Simulation summary

r²SCAN+rVV10 gives orthorhombic P2Si in No. 62 (absolute temperature 300 K) a lattice thermal conductivity κ_L in the a direction of 16 W/m·K, a κ_L along b of 99 W/m·K and a lattice thermal conductivity along the c axis of 3.5 W/m·K.